{"compound": "YScAlN3", "space_group": "Imm2", "system": "-1% biaxial strain in the (010) plane", "method": "DFT (PBEsol)", "a-axis lattice constant [Å]": 3.111, "cell length b [Å]": 4.663, "c [Å]": 9.347, "volumetric mass density [g/cm³]": 4.970, "⟨dNN⟩ [Å]": 2.133, "shortest bond length from Sc to its first coordination sphere [Å]": 2.129}
{"compound": "Mn2FePtNi4", "space_group": "Pmm2, no. 25", "system": "-3% (010) biaxial strain", "method": "DFT (PBEsol)", "a-axis lattice constant [Å]": 3.467, "cell length b [Å]": 3.707, "c [Å]": 6.941, "volumetric mass density [g/cm³]": 11.09, "⟨dNN⟩ [Å]": 2.426, "shortest bond length from Fe to its first coordination sphere [Å]": 2.403}